Computed values

ZrWRe2N6 (Cmcm), temperature: 300 by Boltzmann equation in the hybrid HSE06 -> mean width of the phonons, as a share of their frequency, at 300 K by the Boltzmann equation in HSE06 0.33 %, share of the lattice thermal conductivity that is tunnelling between modes at 300 K by the Boltzmann equation in HSE06 0.47 %